φ-AgIn2, Pt_{Ag} defect, 1-in-8 replacement by DFT-PBEsol => density of states within about 0.4 eV of the Fermi level 0.374 states/eV per atom